We ran DFT-HSE06 on intermetallic LaIr$_2$In$_9$ [P6/mmm, No. 191] and found that its calculated band gap is 0.00 eV.

We ran DFT-r2SCAN on ScBaB$_2$O$_6$ [R-3, No. 148] and found that its calculated band gap is 0.00 eV.

We ran DFT-r2SCAN on BeMnO$_2$ (beryllium manganese oxide) [I-42d, No. 122] (remark: not the ground state) and found that its calculated band gap is 1.40 eV.

We ran DFT-HSE06 on Ga$_7$P$_5$Sb$_2$ [R3m, No. 160] and found that its calculated band gap is 0.59 eV.

When intermetallic Au$_3$Cu$_4$In$_2$ [C2/m, No. 12] (in the unit cell of Au$_3$Ag$_4$In$_2$) is calculated with DFT-PBEsol, the calculated band gap is 0.00 eV.

We ran TPSS on Hf$_4$NbC$_4$ (hafnium niobium carbide) [I4/m, No. 87] (-3% (001) biaxial strain, out-of-plane dimension fixed) and found that its calculated band gap is 0.00 eV.

We ran rev-vdW-DF2 on Mn2Fe5Pt3 [P2/m] (on the lattice of Mn2Fe5Ni3) and found that its calculated band gap is 0.00 eV.

When Hg3Cd2S5 [R-3m] is calculated with DFT (LDA), the calculated band gap is 0.00 eV.